| Crystal | Symmetry | Case | Method | B_0 [GPa] |
|---|---|---|---|---|
| IrFe2Co2Ni | P2, #3 | superlattice with a 1 + 1 repeat | PET-OMat-S (machine-learned potential) | 132 |